Simulation summary

diamond(100)-(2×1), with one H on each dimer atom, after adsorbing 2.0 O per nm², removal of one surface atom as CO(g), 1.01 nm² cell
functional: rev-vdW-DF2//r2SCAN+rVV10
remark: not checked against measurements; a rebuilt layer, which a real surface needn't reach; an upper bound
removal energy (at the easiest site found, with any ligands taken from the surface): 3.38 eV

HCl-dosed β-Si3N4(0001) with 6.0 nm⁻² OH and 6.0 nm⁻² NH, at HCl coverage 0.7 nm⁻², removal of one surface atom as NH3(g), surface area of 1.50 nm² per cell
functional: r2SCAN+rVV10
remark: not checked against measurements; an upper bound; the starting surface has a lower form
removal energy (at the easiest site found, with any ligands taken from the surface): 4.67 eV

MgO(100), starting from the clean surface, with 5.7 O per nm² each exchanged for 2 Cl, removal of one surface atom as MgCl2(g), surface area of 1.41 nm² per cell
functional: HSE06//r2SCAN+rVV10
remark: not checked against measurements; a rebuilt layer, which a real surface needn't reach; an upper bound
removal energy (at the easiest site found, with any ligands taken from the surface): 2.73 eV

S/W(110) with 4.7 S atoms nm⁻² adsorbed on the originally clean surface, removal of one surface atom as W(g), surface area of 0.85 nm² per cell
functional: rev-vdW-DF2//r2SCAN+rVV10
remark: not checked against measurements; an upper bound
removal energy (at the easiest site found, with any ligands taken from the surface): 9.75 eV

aminated monoclinic HfO2(001) (3.8 bridging NH2/nm², 3.8 bridging OH/nm²) after adsorption of 5.7 HF/nm², removal of one surface atom as H2O(g), surface area of 1.05 nm² per cell
functional: HSE06//r2SCAN+rVV10
remark: not checked against measurements; a rebuilt layer, which a real surface needn't reach; an upper bound; the starting surface has a lower form
removal energy (at the easiest site found, with any ligands taken from the surface): 1.43 eV

N/Rh(111) with 16.1 N atoms nm⁻² adsorbed on the originally clean surface, removal of one surface atom as Rh(g), surface area of 0.75 nm² per cell
functional: RPBE//r2SCAN+rVV10
remark: not checked against measurements; a rebuilt layer, which a real surface needn't reach; an upper bound; r2SCAN+rVV10's magnetism here may be an artefact
removal energy (at the easiest site found, with any ligands taken from the surface): 5.33 eV

initially bare Mo(100), after adsorbing 2.5 H per nm², removal of one surface atom as Mo(g), 0.79 nm² cell
functional: rev-vdW-DF2//r2SCAN+rVV10
remark: not checked against measurements; an upper bound; r2SCAN+rVV10's magnetism here may be an artefact
removal energy (at the easiest site found, with any ligands taken from the surface): 7.28 eV

cubic TaN(100), initially unterminated, after 1.3 N/nm² were exchanged for 2 O each, removal of one surface atom as TaO2(g), surface area of 0.77 nm² per cell
functional: r2SCAN+rVV10
remark: not checked against measurements; a rebuilt layer, which a real surface needn't reach; an upper bound; r2SCAN+rVV10's magnetism here may be an artefact; the starting surface has a lower form
removal energy (at the easiest site found, with any ligands taken from the surface): 10.30 eV

HCl-modified GaN(0001) (5.7 HCl adsorbed per nm², top Ga initially 75% OH-capped and 25% H2O-capped), removal of one surface atom as GaCl3(g), surface area of 1.05 nm² per cell
functional: rev-vdW-DF2//r2SCAN+rVV10
remark: not checked against measurements; a rebuilt layer, which a real surface needn't reach; an upper bound; the polar slab has an unscreened field; the starting surface has a lower form
removal energy (at the easiest site found, with any ligands taken from the surface): 3.20 eV

initially bare 4H-SiC(11-20), after adsorbing 22.4 F per nm², removal of one surface atom as SiF4(g), 1.07 nm² cell
functional: RPBE//r2SCAN+rVV10
remark: not checked against measurements; a rebuilt layer, which a real surface needn't reach; an upper bound
removal energy (at the easiest site found, with any ligands taken from the surface): 1.18 eV

initially bare Ge(100), with buckled dimers (p(2×2)), after adsorbing 1.6 I per nm², removal of one surface atom as GeI2(g), 1.28 nm² cell
functional: RPBE//r2SCAN+rVV10
remark: not checked against measurements; an upper bound
removal energy (at the easiest site found, with any ligands taken from the surface): 2.39 eV

previously adsorbate-free (110) face of rutile-structure GeO2 loaded with 8.4 HF per square nanometer, removal of one surface atom as GeF4(g), surface area of 1.07 nm² per cell
functional: HSE06//r2SCAN+rVV10
remark: not checked against measurements; an upper bound; sensitive to the slab's thickness
removal energy (at the easiest site found, with any ligands taken from the surface): 2.34 eV

initially clean Si(111)-(2×2) adatom–rest-atom surface after adsorption of 5.2 Br atoms per nm², removal of one surface atom as SiBr2(g), surface area of 1.53 nm² per cell
functional: HSE06//r2SCAN+rVV10
remark: not checked against measurements; a rebuilt layer, which a real surface needn't reach; an upper bound
removal energy (at the easiest site found, with any ligands taken from the surface): 2.84 eV

restructured, hydroxylated tetragonal-phase SrTiO3(001) slab, SrO-terminated, with OH bridging pairs of Sr and lattice OH, with 5.0 HF per square nanometre adsorbed, removal of one surface atom as SrF2(g), surface area of 1.21 nm² per cell
functional: HSE06//r2SCAN+rVV10
remark: not checked against measurements; a rebuilt layer, which a real surface needn't reach; an upper bound
removal energy (at the easiest site found, with any ligands taken from the surface): 3.61 eV

I/Ru(10-10) with 8.7 I atoms nm⁻² adsorbed on the originally clean surface, removal of one surface atom as RuI4(g), surface area of 0.92 nm² per cell
functional: RPBE//r2SCAN+rVV10
remark: not checked against measurements; an upper bound; its electronic state is in doubt; r2SCAN+rVV10's magnetism here may be an artefact
removal energy (at the easiest site found, with any ligands taken from the surface): 3.69 eV